Computed values

compound, space group, functional, computed band gap [eV]
CsFe2S3, Cmcm, DFT-HSE06, 2.48
Pt3Ga2, P63/mmc, DFT-r2SCAN, 0.00